ZrRuSb (F-43m), (110) surface, 19.9 Å film by TM -> calculated bandgap energy 0.00 eV
Pd3Ni, film with its surfaces parallel to the (0001) planes, ~9 Å thick, outermost Pd replaced by Co by r2SCAN meta-GGA -> calculated bandgap energy 0.00 eV
Hf2TaS3Se3 (R3), freestanding sheet, 2 ML by HSEsol+SOC -> calculated bandgap energy 0.00 eV
Ni6AuZn5 (P2/m) by HSE06 hybrid DFT -> calculated bandgap energy 0.00 eV
InGaNSb (Pmn2_1), (100) facet, 11.5-Å-thick slab by HISS -> calculated bandgap energy 1.01 eV
WMo3ReS10 (Cm), freestanding sheet, 2 ML by rev-vdW-DF2 -> calculated bandgap energy 0.00 eV
Ta2W3S8Se2 (Cm), freestanding sheet, layer number N = 1 by HSE06+D3(BJ) -> calculated bandgap energy 0.56 eV
LiScF4 (I4_1/a), (001) facet, 12.5-Å-thick slab by HSE12s -> calculated bandgap energy 9.20 eV